Computed values

Crystal & Space group & System & Theory & CBM depth below vacuum [eV] \\
\hline
GaScMgO$_{4}$(11-20) slab & No. 160 & 8.2 Å thick film & PBEsol & 2.67 \\